Computed values

HSE predicts that Rh3Bi2S2 in C2/m (r2SCAN structure, axes c < b < a) has a ρλ product (constant mean free path, from the direction-averaged conductivity) of 37.0 ×10⁻¹⁶ Ω m².
r²SCAN with spin–orbit coupling predicts that Ru7Sc4Ge6 in Im-3m, No. 229 (r2SCAN structure) has a resistivity–mean free path product, constant-λ approximation of 28.6 ×10⁻¹⁶ Ω m².
HSE predicts that Y2Au2Sn in P42/mnm (r2SCAN structure) has an a-axis ρ₀λ figure of merit in the constant-mean-free-path approximation of 43.8 ×10⁻¹⁶ Ω m², a (ρ₀λ)_c, constant mean free path of 16.9 ×10⁻¹⁶ Ω m² and a ρλ product (constant mean free path, from the direction-averaged conductivity) of 28.6 ×10⁻¹⁶ Ω m².
RPBE predicts that hexagonal close-packed Zn (remark: not checked against measurements) has an a-axis ρ₀λ figure of merit in the constant-mean-free-path approximation of 9.94 ×10⁻¹⁶ Ω m², a (ρ₀λ)_c, constant mean free path of 9.02 ×10⁻¹⁶ Ω m² and an orientation-averaged ρ₀λ figure of merit in the constant-mean-free-path approximation of 9.61 ×10⁻¹⁶ Ω m².